DFT results

Ac<sub>2</sub>GaRhO<sub>6</sub> in #148 (temperature: 300) was studied in r2SCAN, where its phonon thermal conductivity κ<sub>ph</sub> in the direction where it is highest, from the Boltzmann equation with r2SCAN at room temperature equals 2.59 W/mK, its r2SCAN BTE phonon thermal conductivity κ<sub>ph</sub> in the direction of poorest heat conduction at room temperature equals 2.05 W/mK, its r2SCAN Boltzmann-transport lattice thermal conductivity anisotropy (highest/lowest direction) at room temperature equals 1.27, its r2SCAN-BTE orientationally averaged lattice thermal conductivity at room temperature in the isotopically pure limit equals 2.23 W/mK, its mean fractional phonon linewidth ⟨Γ/ω⟩ at room temperature from r²SCAN equals 4.6 % and its wave-like tunneling fraction of the lattice thermal conductivity at room temperature from the Boltzmann transport equation with r2SCAN equals 23 %. Bi<sub>2</sub>Ti<sub>2</sub>PoS<sub>4</sub> in #187 was studied in r2SCAN+D4, where its theoretical density equals 6.51 g/cc, its ΔE vs. competing phases equals 99 meV per atom and its density of states at the Fermi energy equals 0.39 per eV per atom. Zn2B2O5 in P-1 was studied in r2SCAN, where its theoretical density equals 4.45 g/cc, its ΔE vs. competing phases equals 53 meV per atom and its E<sub>coh</sub> per atom equals 5.44 eV atom⁻¹. ZrGe2O6 in C2 was studied in r2SCAN, where its heat of formation equals -2.31 eV atom⁻¹. Within r2SCAN, of the electrons alone, Na<sub>2</sub>PdSe<sub>2</sub> in #36 is found to have a n<sub>max</sub> − n<sub>min</sub> of 1.062. Sr2Ni5Si3 in P-3m1 was studied in r2SCAN+rVV10, where its range of the plasma energy ħω_p over all directions (highest minus lowest) equals 5.95 eV. TlGeSbTe<sub>3</sub> in #156 was studied in r2SCAN+rVV10 (remark: without LO-TO splitting), where its highest Γ-point phonon frequency equals 166 cm-1. NaYO<sub>2</sub> (sodium yttrium oxide) in #166 was studied in r2SCAN, where its high-frequency dielectric constant ε<sub>∞</sub> (r2SCAN) equals 3.35. HgI<sub>2</sub> (mercuric iodide) in #33 was studied in r2SCAN+rVV10, where its net spin moment equals 0.00 Bohr magnetons per atom. hexagonal strontium nickelate in #194 was studied in r2SCAN with independent particles and r2SCAN's gap, where absorption reaches 1 per μm (remark: by direct transitions alone, 0.45 eV above the indirect gap), where its photon energy at which the absorption coefficient reaches 1 μm⁻¹ equals 2.12 eV. Li2O in P63mc was studied in r2SCAN, where its theoretical density equals 2.00 g/cc, its ΔE vs. competing phases equals 122 meV per atom and its E<sub>coh</sub> per atom equals 3.86 eV atom⁻¹. When Li2O (Fm-3m) is measured, the density is 2013 kg/m³, or 2.013 g/cm³ (298 K) and the cohesive energy is 279 kcal/mol (298 K). Within r2SCAN+D4, ThTe<sub>2</sub>BrCl in #2 is found to have a calculated Kane parameter E<sub>p</sub> for the transition across the lowest direct bandgap of 0.03 eV. Within r2SCAN, KBS<sub>2</sub>O<sub>8</sub> in #130 is found to have a heat of formation of -1.81 eV atom⁻¹. Ba<sub>3</sub>InN in #12 was studied in r2SCAN, where its square root of the Fermi-surface average of v_F² equals 2.57 10⁵ m/s. NbOBr<sub>2</sub> (niobium oxide dibromide) in #3 was studied in r2SCAN+D4, where its heat of formation equals -1.78 eV atom⁻¹. Cu2SiSe3 in Cc was studied in r2SCAN+rVV10, where its net spin moment equals 0.00 Bohr magnetons per atom. Within r2SCAN, CsBaLuF<sub>6</sub> in #146 (remark: without LO-TO splitting) is found to have a highest Γ-point phonon frequency of 515 cm-1. Bi<sub>2</sub>TeS<sub>2</sub> in #160 was studied in HSE06 with spin-orbit coupling, where its proportion of conduction band edge spin polarization along one axis, HSE06 hybrid functional equals 50 %, its conduction-band-edge spin splitting calculated with HSE06 equals 310 meV, its HSE06+SOC band gap equals 0.22 eV, its fraction of the valence-band-edge spin texture along a single axis (HSE06) equals 50 %, its valence-band-edge spin splitting calculated with HSE06 equals 145 meV and its α<sub>R</sub> (CBM, HSE06) equals 4.03 eV Å. Within r2SCAN, for the best-conducting or the mean polarisation, MgPtAl in #216 (remark: above a zero of ε1 at 4.10 eV that is too damped to count) is found to have a first plasmon energy E<sub>p</sub> (best-conducting or mean polarisation) of 7.51 eV. Within r2SCAN, PdSiS in #198 is found to have a net spin moment of 0.00 Bohr magnetons per atom. Within r2SCAN+D4, Ta<sub>2</sub>O<sub>3</sub>(C<sub>2</sub>O<sub>4</sub>)<sub>2</sub> in #65 is found to have a net spin moment of 0.00 Bohr magnetons per atom. Within r2SCAN, LiScSn<sub>2</sub> in #123 is found to have an electrical resistivity due to phonon scattering at room temperature in the direction of highest conductivity, calculated with r²SCAN of 20.49 uOhm cm, a resistivity ratio of the least conductive to the most conductive direction at the r2SCAN level of 1.4, a phonon-limited resistivity at 77 K from the Ziman formula (r2SCAN) of 4.07 uOhm cm, a temperature coefficient of the phonon-limited resistivity at room temperature in r2SCAN of 0.354 % per K, a r2SCAN Drude scattering time τ at room temperature of 8.8 fs and a Drude plasma frequency calculated with r2SCAN of 4.95 eV. Within r2SCAN+rVV10, InBH<sub>4</sub> in #216 is found to have a net spin moment of 0.00 Bohr magnetons per atom. NaSnN in #186 was studied in r2SCAN, where its CBM effective mass equals 0.23 m_e.